Calculations on the etch step (*O)SiF3 + HF(g) + H2O(g) → *OH + H2O(g) + SiF4(g) (HF breaking the last Si-O back bond, with H2O as the proton's relay; once the site has reacted with 1 HF) on OH-terminated α-quartz SiO2(0001) (9.7 geminal silanols/nm²) (lateral cell area of 1.44 nm²) with r²SCAN+rVV10 (remark: not checked against measurements) yield a total co-adsorption energy of the two molecules in the initial state, negative for binding of -1.20 eV, an energy change of reaction, separated reactants to products after desorption of -0.22 eV, a ΔE_rxn (separated reactants → adsorbed products, before desorption) of -0.84 eV and a total desorption energy of both gaseous products of 0.62 eV. With HSE06-D3(BJ)//r²SCAN+rVV10, we obtain for the etch step (*Si)SiF3 + HF(g) + H2O(g) → *SiH + H2O(g) + SiF4(g) (HF breaking the last Si-Si back bond, with H2O as the proton's relay; once the site has reacted with 2 HF) on Si(100)-(2×1), with one H on each dimer atom (1.18 nm² cell) (remark: not checked against measurements) a total co-adsorption energy of the two molecules in the initial state, negative for binding of -0.75 eV, an energy change of reaction, separated reactants to products after desorption of -1.29 eV, a ΔE_rxn (separated reactants → adsorbed products, before desorption) of -1.80 eV and a total desorption energy of both gaseous products of 0.51 eV.